Simulation summary

Crystal  Symmetry  Case  Functional  Remark  Result
Au$_4$Ti  I4/m  -  HSE  doubtful: the average over energy may be far from the value at the Fermi level itself, and can even change the other way  density of states within about 0.4 eV of the Fermi energy 0.468 states/eV per atom
Zn$_2$Ta  P6$_3$/mmc  substitutional Ga impurity at the Zn site (6-fold site), 12.5% Ga  GGA-PBEsol  -  density of states within about 0.4 eV of the Fermi energy 0.409 states/eV per atom
ordered Ga$_{2.5}$Al$_{1.5}$N$_3$P  Cm  substitutional C impurity at the P site (next to 3 Al and 1 Ga), 1 in 4  HSE  -  density of states within about 0.4 eV of the Fermi energy 0.052 states/eV per atom
In$_4$Ni$_4$CaNa  P$\bar{1}$  -  HSE  -  density of states within about 0.4 eV of the Fermi energy 0.397 states/eV per atom; G$_H$ 25.25 GPa; Hill Young's modulus E$_H$ 66.70 GPa; maximum zone-centre phonon frequency ω$_{max}$ of the modelled cell 240.9 cm-1; isotropic Poisson ratio (VRH) 0.321; v$_L$ (polycrystal) 3.903 km/s
CuPt$_4$Nb$_5$  P4/mmm  neutral Pt monovacancy (site 1 of 2), 40-atom cell  GGA-PBEsol  -  density of states within about 0.4 eV of the Fermi energy 0.778 states/eV per atom
Zn$_2$CaSb$_2$  Amm2  substitutional P impurity at the Sb site (8-fold site), 1 in 12  GGA-PBEsol  -  density of states within about 0.4 eV of the Fermi energy 0.139 states/eV per atom
Ni$_4$Co$_3$Fe$_8$Mn  P4mm  -  BEEF-vdW  doubtful  density of states within about 0.4 eV of the Fermi energy 1.074 states/eV per atom; degree of spin polarisation around E$_F$ -24.35 %; largest atomic spin magnetic moment 2.585 Bohr magnetons
Fe$_3$Sr$_4$LiO$_{12}$  Im$\bar{3}$m  neutral Sr monovacancy, 40-atom cell  HSE  -  density of states within about 0.4 eV of the Fermi energy 0.232 states/eV per atom; net magnetic moment of the simulation cell (spin only) 24.49 Bohr magnetons; largest atomic spin magnetic moment 2.889 Bohr magnetons
Al$_3$CuCoRhHf$_3$  P$\bar{6}$  -  HSE  -  density of states within about 0.4 eV of the Fermi energy 0.266 states/eV per atom
Hf$_4$In$_2$ScN$_7$  C2/m  substitutional Al impurity at the In site, 1 in 4  r²SCAN+SOC  -  density of states within about 0.4 eV of the Fermi energy 0.159 states/eV per atom
CrTi$_4$N$_5$  R$\bar{3}$m  substitutional O impurity at the N site (site 3 of 3), 20% O  MVS  -  density of states within about 0.4 eV of the Fermi energy 0.372 states/eV per atom; degree of spin polarisation around E$_F$ 3.25 %; net magnetic moment of the simulation cell (spin only) 2.969 Bohr magnetons; largest atomic spin magnetic moment 2.789 Bohr magnetons
hexagonal close-packed ruthenium metal  -  Gd substitutional, 1 in 36  r²SCAN  -  density of states within about 0.4 eV of the Fermi energy 0.838 states/eV per atom; degree of spin polarisation around E$_F$ -0.23 %; net magnetic moment of the simulation cell (spin only) 7.034 Bohr magnetons; largest atomic spin magnetic moment 7.023 Bohr magnetons
IrUSi$_3$  I4mm  substitutional Pd impurity at the Ir site, 1 in 5  HSE  -  density of states within about 0.4 eV of the Fermi energy 0.299 states/eV per atom; degree of spin polarisation around E$_F$ 19.07 %; net magnetic moment of the simulation cell (spin only) 13.54 Bohr magnetons; largest atomic spin magnetic moment 2.438 Bohr magnetons
PtTi$_3$  Pm$\bar{3}$n  substitutional Be impurity at the Pt site, 1 in 8  r²SCAN  -  density of states within about 0.4 eV of the Fermi energy 1.150 states/eV per atom
SnTi$_2$  P6$_3$/mmc  substitutional Si impurity at the Sn site, 1 in 12  r²SCAN  -  density of states within about 0.4 eV of the Fermi energy 0.777 states/eV per atom
InSr$_2$  P31m  neutral interstitial In, 27-atom cell  HSE  -  density of states within about 0.4 eV of the Fermi energy 0.532 states/eV per atom
Hf2Ru  I4/mmm  -  WC  -  density of states within about 0.4 eV of the Fermi energy 0.996 states/eV per atom
Yb2SnGe2  P4/mbm  neutral Ge vacancy, 30-atom cell  HISS  doubtful  density of states within about 0.4 eV of the Fermi energy 0.317 states/eV per atom
Y$_2$AsTe  C2/m  -  rMS-RPBEl  -  density of states within about 0.4 eV of the Fermi energy 0.362 states/eV per atom
rock-salt TiN  Fm-3m  Pd substituting for Ti, 3.7% Pd  HSE03  doubtful: the cells may differ in a second way, such as a distortion that only some of them made, so their differences needn't come from the stated change  density of states within about 0.4 eV of the Fermi energy 0.286 states/eV per atom
Cu$_2$YMg  Fm$\bar{3}$m  -  M06-SX  doubtful: the k-mesh, or the interpolation on it, may be too coarse  density of states within about 0.4 eV of the Fermi energy 0.551 states/eV per atom
Al$_2$Rh$_4$FeMn  P4/mmm  -  r²SCAN-L  -  density of states within about 0.4 eV of the Fermi energy 0.332 states/eV per atom; degree of spin polarisation around E$_F$ -3.39 %; largest atomic spin magnetic moment 3.731 Bohr magnetons
MgCuSb  Cmc21  neutral Mg-on-Cu antisite, 24-atom cell  r²SCAN+D4+SOC  -  density of states within about 0.4 eV of the Fermi energy 0.179 states/eV per atom
Co$_5$Ca  P6/mmm  substitutional La impurity at the Ca site, 1 in 6  BEEF-vdW  -  density of states within about 0.4 eV of the Fermi energy 1.396 states/eV per atom; degree of spin polarisation around E$_F$ -78.75 %; largest atomic spin magnetic moment 1.715 Bohr magnetons
Cr  Pm-3n  Co substituting for Cr (12-fold site), 1 in 32  GGA-PBEsol  -  density of states within about 0.4 eV of the Fermi energy 0.888 states/eV per atom
AlZr$_5$Sb$_3$  P6$_3$/mcm  -  r²SCAN  -  density of states within about 0.4 eV of the Fermi energy 0.438 states/eV per atom
Cu3Au-type Pt$_3$Ti  -  substitutional Ge impurity at the Pt site, 1 in 24  GGA-PBEsol  -  density of states within about 0.4 eV of the Fermi energy 0.919 states/eV per atom
W$_3$TaSe$_6$Te$_2$  P3m1  -  rVV10  -  density of states within about 0.4 eV of the Fermi energy 0.251 states/eV per atom
Cr$_4$V$_3$  R3m  substitutional Ta impurity at the vanadium site (site 1 of 3), 1 in 12  r²SCAN  -  density of states within about 0.4 eV of the Fermi energy 0.818 states/eV per atom
SnIrZr  P$\bar{6}$2c  substitutional Au impurity at the Ir site (10-fold site), 1 in 12  HSE  -  density of states within about 0.4 eV of the Fermi energy 0.243 states/eV per atom
Zn$_7$Ir$_5$Sr  C2  -  r²SCAN  -  density of states within about 0.4 eV of the Fermi energy 0.528 states/eV per atom
InRh$_4$Hf$_3$  R$\bar{3}$m  neutral Hf on the Rh site (8-fold site), 32-atom cell  GGA-PBEsol  -  density of states within about 0.4 eV of the Fermi energy 0.728 states/eV per atom